AlSeCl$_{7}$ (P1, #1) / r2SCAN+rVV10 / ΔH$_{f}$: -1.1 eV/atom